DFT results

MnPtO4 [P-1]
functional: optB88-vdW
remark: doubtful: it includes the strain energy of another functional's geometry
formation enthalpy: -1.23 eV/atom

Ta2NbWO6 [No. 146]
functional: PBEsol
remark: without LO-TO splitting
highest phonon wavenumber at q = 0 (without LO–TO splitting): 607 1/cm

B3PAsSb [No. 8], -0.8% uniaxial strain along [100]
functional: r2SCAN
length of lattice vector a: 11.29 Å
length of lattice vector b: 3.428 Å
unit-cell parameter c: 4.866 Å
mass per unit volume: 5.067 g/cm^3
average nearest-neighbor distance ⟨dNN⟩: 2.024 Å
shortest Sb–neighbor distance in the first coordination shell: 2.212 Å

In2GaAlP3Bi [No. 8]
functional: r2SCAN
avg. NN distance at the Bi site (4 neighbors): 2.710 Å

ZrNb3O6 [No. 148]
functional: DSH
theoretical Eg: 2.32 eV

PdNiGe [No. 129], +0.5% uniaxial strain along [110]
functional: r2SCAN
⟨ε⊥⟩: -0.138 %

BaMgTe2 [No. 160]
functional: PBEsol+D3(BJ)
compression modulus: 45 GPa

ZrPt2Cu [No. 139]
functional: r2SCAN+SOC
formation enthalpy: -0.87 eV/atom

CdAuSn [F-43m]
functional: PBEsol
volume: 23.0 Å³ per atom

Cs3La2ScS6 [Cm]
functional: r2SCAN
largest normal-mode wavenumber at the simulation cell's Brillouin-zone center: 262.0 1/cm
mixing energy relative to CsScS2 and CsLaS2 in the R3m structure: 22.40 meV per atom

NaLiCdO2 [No. 156]
functional: optB86b-vdW
volume: 12.6 Å³ per atom

V2PdN [No. 160]
functional: PBEsol
D(E) averaged from about 0.2 eV below to about 0.2 eV above EF: 0.666 states/eV per atom
average band velocity magnitude at EF: 3.105 10⁵ m/s
Hill-averaged shear modulus GH: 103.5 GPa
Hill-averaged Young's modulus: 271.0 GPa
stiffness matrix element C11: 396.6 GPa
stiffness matrix element C12: 133.5 GPa

BaCaMg [No. 107]
functional: HSE06
remark: doubtful: it includes the strain energy of another functional's geometry
formation enthalpy: -0.02 eV/atom

ZnPbP2 [No. 122], +1% biaxial strain in the (001) plane
functional: HSE06
theoretical Eg: 0.51 eV

YCu2Ga2 [No. 139]
functional: WC
D(E) averaged from about 0.2 eV below to about 0.2 eV above EF: 0.460 states/eV per atom

MgSn2Zn4O7 [No. 160]
functional: HSE06
theoretical Eg: 0.00 eV